Simulation summary

formula	space group	method	linear absorption coefficient (direct transitions, 589 nm) [per μm]	ideal solar cell efficiency for a 0.5 μm thick absorber with direct absorption only [%]
NaBa4Bi3O12	Im-3m	r²SCAN shifted to the HSE06 gap	0.00	8.9
RbC10	Im-3, cubic	r²SCAN shifted to the HSE06 gap	22	20.6
vacancy-ordered double perovskite Rb2TeBr6	-	r²SCAN+rVV10 shifted to the HSE06 gap	0.00	6.7
U(BH4)3	Fm-3c	r²SCAN shifted to the HSE06 gap	0.00	14.1
MnCr2Se2S2	F-43m	r²SCAN shifted to the HSE06 gap	3.7	14.9
zinc-blende CdTe	F-43m	r²SCAN shifted to the HSE06 gap with spin–orbit coupling	4.0	29.8
Sr3LaBi3	P2_13, cubic	r²SCAN+rVV10 shifted to the HSE06 gap	37	32.0
half-Heusler NbIrGe	-	r²SCAN shifted to the HSE06 gap	4.9	13.7